Formula; Method; Onset of strong absorption (10 per μm) [eV]; Reflectance at 589 nm [%]; Refractive index at 589 nm; Extinction coefficient at 589 nm; Refractive index at 193 nm; Extinction coefficient at 193 nm
wurtz-stannite CdCu2Se4Si; evGW0@PBEsol; 2.695; 25.37; 3.015; 0.195; 2.247; 1.693